DFT results

| crystal | symmetry | method | volume [Å^3/atom] |
|---|---|---|---|
| Ga2Mg5Bi | I4/mmm | GGA-PBEsol | 21.4 |
| intermetallic SrZnGa | P6$_3$/mmc | r²SCAN | 25.2 |